Calculated properties

At the DFT-PBEsol level, germanium substituting for aluminum (Ge_Al) in D03 Fe₃Al (1 in 8) (remark: doubtful) shows a cell spin magnetic moment of 45.65 Bohr magnetons.
At the TM level, a neutral missing tellurium atom (v_Te) (next to 1 In, 2 La and 3 Sr) in strontium lanthanum indium telluride Sr₂LaInTe₄ in P2/m, no. 10 (32-atom cell) (remark: doubtful: the moment doesn't fit the electron count, so bands are partly filled on this k-mesh) shows a cell spin magnetic moment of 0.667 Bohr magnetons and a highest spin magnetic moment among all atomic sites of 0.072 Bohr magnetons.
At the optB88-vdW level, a neutral Sb vacancy (7-fold site) in MnSb4Se7 in C2/m (36-atom cell) (remark: not the ground state) shows a cell spin magnetic moment of 12 Bohr magnetons and a highest spin magnetic moment among all atomic sites of 4.066 Bohr magnetons.
At the DFT-PBEsol level, arsenic substituting for sulfur (As_S) (site 1 of 2) in SrB₂S₄ in P2/m, no. 10 (1 in 16) shows a cell spin magnetic moment of 1 Bohr magnetons and a highest spin magnetic moment among all atomic sites of 0.318 Bohr magnetons.
According to r2SCAN+rVV10, Na substituting for Sr in SrV2O5 in P21/m (1 in 4) (remark: doubtful) has a cell spin magnetic moment of 0.010 Bohr magnetons and a highest spin magnetic moment among all atomic sites of 0.759 Bohr magnetons.
At the optPBE-vdW level, zirconium substituting for scandium (Zr_Sc) (5-fold site) in scandium aluminum oxide Sc₃AlO₆ in C2/m, no. 12 (1 in 12) shows a cell spin magnetic moment of 0.999 Bohr magnetons and a highest spin magnetic moment among all atomic sites of 0.486 Bohr magnetons.
According to HLE17, selenium substituting for chlorine (Se_Cl) (site 3 of 3) in ordered ZnCl₁.₅Br₀.₅ in Pmm2, no. 25 (1 in 12) has a cell spin magnetic moment of 1.008 Bohr magnetons and a highest spin magnetic moment among all atomic sites of 0.603 Bohr magnetons.
According to SCAN+rVV10, a neutral H interstitial in K2NaCoN6O12 in Fm-3 (44-atom cell) has a cell spin magnetic moment of 1.001 Bohr magnetons and a highest spin magnetic moment among all atomic sites of 0.344 Bohr magnetons.
At the vdW-DF2 level, a neutral missing sulfur atom (v_S) (next to 1 Mo and 2 Sn) in a sheet of tin tungsten molybdenum sulfide SnWMoS₆ (27-atom cell) (remark: doubtful: the moment doesn't fit the electron count, so bands are partly filled on this k-mesh) shows a cell spin magnetic moment of 1.5 Bohr magnetons and a highest spin magnetic moment among all atomic sites of 0.731 Bohr magnetons.
According to DFT-r2SCAN, a neutral In interstitial in InCuFe2Se4 in I-42m (32-atom cell) (remark: doubtful: the moment doesn't fit the electron count, so bands are partly filled on this k-mesh) has a cell spin magnetic moment of 0.580 Bohr magnetons and a highest spin magnetic moment among all atomic sites of 3.325 Bohr magnetons.
According to r2SCAN+D3(BJ), silicon substituting for boron (Si_B) in Li₃ScB₂O₆ in P2₁/c, no. 14 (1 in 8) has a cell spin magnetic moment of 1 Bohr magnetons and a highest spin magnetic moment among all atomic sites of 0.225 Bohr magnetons.
At the PBEsol+D3(BJ) level, a neutral missing iodine atom (v_I) in SrCaNI in P6₃mc, no. 186 (32-atom cell) (remark: doubtful: the moment doesn't fit the electron count, so bands are partly filled on this k-mesh) shows a cell spin magnetic moment of 0.778 Bohr magnetons and a highest spin magnetic moment among all atomic sites of 0.011 Bohr magnetons.
According to PBEsol+SOC, chromium substituting for magnesium (Cr_Mg) in rock-salt MgSe in Fm3̄m, no. 225 (1 in 16) has a cell spin magnetic moment of 4 Bohr magnetons, a highest spin magnetic moment among all atomic sites of 3.597 Bohr magnetons and a highest atom-resolved orbital moment mL in absolute value of 0.006 Bohr magnetons.
According to DFT-r2SCAN, a neutral Sc vacancy (6-fold site) in Sc3Al3N2O6 in C2/m (28-atom cell) has a cell spin magnetic moment of 3 Bohr magnetons and a highest spin magnetic moment among all atomic sites of 0.678 Bohr magnetons.
According to r2SCAN+D3(BJ), antimony substituting for selenium (Sb_Se) (site 1 of 2) in SeS₂ in P1, no. 1 (1 in 12) has a cell spin magnetic moment of 1 Bohr magnetons and a highest spin magnetic moment among all atomic sites of 0.352 Bohr magnetons.
According to SCAN+rVV10, Ta substituting for Lu in scheelite-type LuVO4 in I41/a (1 in 4) has a cell spin magnetic moment of 2 Bohr magnetons and a highest spin magnetic moment among all atomic sites of 0.944 Bohr magnetons.
At the DFT-PBEsol level, bismuth substituting for germanium (Bi_Ge) in GeO₂ in Ama2, no. 40 (1 in 12) shows a cell spin magnetic moment of 1 Bohr magnetons and a highest spin magnetic moment among all atomic sites of 0.206 Bohr magnetons.
At the MVS level, a neutral missing oxygen atom (v_O) in BaOsTeO₆ in P312, no. 149 (27-atom cell) shows a cell spin magnetic moment of 4 Bohr magnetons and a highest spin magnetic moment among all atomic sites of 1.864 Bohr magnetons.
According to DFT-PBEsol, chlorine substituting for oxygen (Cl_O) in Ba₂Mn₂As₂O in C2/m, no. 12 (1 in 4) (remark: doubtful) has a cell spin magnetic moment of 0.000 Bohr magnetons and a highest spin magnetic moment among all atomic sites of 3.310 Bohr magnetons.
At the DFT-PBEsol level, arsenic substituting for selenium (As_Se) in chalcopyrite AgInSe₂ (1 in 20) (remark: doubtful) shows a cell spin magnetic moment of 0.292 Bohr magnetons and a highest spin magnetic moment among all atomic sites of 0.053 Bohr magnetons.
At the AK13 level, molybdenum substituting for germanium (Mo_Ge) in tetragonal Cu₂CdGeSe₄ (1 in 5) shows a cell spin magnetic moment of 1.999 Bohr magnetons and a highest spin magnetic moment among all atomic sites of 1.956 Bohr magnetons.
According to r2SCAN+D3(BJ), phosphorus substituting for selenium (P_Se) (site 1 of 7) in Hf₄SnS₃Se₇ in P3m1, no. 156 (14.3% P) (remark: doubtful) has a cell spin magnetic moment of 0.102 Bohr magnetons and a highest spin magnetic moment among all atomic sites of 0.042 Bohr magnetons.
At the BLYP level, a neutral missing hydrogen atom (v_H) (next to 1 P) in K₂H₆CoP₂O₈ in C2/m, no. 12 (38-atom cell) shows a cell spin magnetic moment of 5 Bohr magnetons and a highest spin magnetic moment among all atomic sites of 2.525 Bohr magnetons.
At the DFT (LDA) level, iodine substituting for sulfur (I_S) (site 1 of 7) in ordered Hf₀.₇₅Zr₀.₂₅S₁.₇₅Se₀.₂₅ in P3m1, no. 156 (1 in 28) (remark: doubtful) shows a cell spin magnetic moment of 0.002 Bohr magnetons and a highest spin magnetic moment among all atomic sites of 0.000 Bohr magnetons.
At the AM05 level, a neutral missing chlorine atom (v_Cl) (3-fold site) in rubidium calcium chloride RbCa₂Cl₅ in Immm, no. 71 (32-atom cell) (remark: doubtful: a missing or small moment may come from starting with too little spin, or none) shows a cell spin magnetic moment of 0.000 Bohr magnetons and a highest spin magnetic moment among all atomic sites of 0.000 Bohr magnetons.
According to vdW-DF-cx, a neutral H interstitial in CsLiCdO2 in C2/m (30-atom cell) (remark: doubtful) has a cell spin magnetic moment of 0.087 Bohr magnetons and a highest spin magnetic moment among all atomic sites of 0.013 Bohr magnetons.
According to DFT-PBEsol, copper substituting for aluminum (Cu_Al) in 3R-AgAlO₂ (1 in 7) has a cell spin magnetic moment of 2 Bohr magnetons and a highest spin magnetic moment among all atomic sites of 0.825 Bohr magnetons.
At the DFT-r2SCAN level, Fe substituting for Co (next to 9 Co and 3 Ru) in Ru2Co5Ni3 in P3m1 (20% Fe) (remark: doubtful) shows a cell spin magnetic moment of 11.99 Bohr magnetons.
At the DFT-r2SCAN level, antimony substituting for sulfur (Sb_S) in Ag₂SO₃ in P2₁/c, no. 14 (1 in 8) shows a cell spin magnetic moment of 1 Bohr magnetons and a highest spin magnetic moment among all atomic sites of 0.170 Bohr magnetons.
According to optB88-vdW, phosphorus substituting for oxygen (P_O) (site 2 of 4) in mullite-type Bi₂Al₄O₉ (1 in 18) (remark: doubtful: the k-mesh, or the interpolation on it, may be too coarse) has a cell spin magnetic moment of 0.500 Bohr magnetons and a highest spin magnetic moment among all atomic sites of 0.140 Bohr magnetons.
At the HSE06+D3(BJ) level, Sc substituting for Ge in GeS2 in P42/nmc (1 in 8) (remark: doubtful) shows a cell spin magnetic moment of 0.500 Bohr magnetons and a highest spin magnetic moment among all atomic sites of 0.168 Bohr magnetons.
At the DFT-PBEsol level, zinc substituting for iron (Zn_Fe) in naquite (FeSi) (1 in 16) (remark: doubtful) shows a cell spin magnetic moment of 0.130 Bohr magnetons and a highest spin magnetic moment among all atomic sites of 0.042 Bohr magnetons.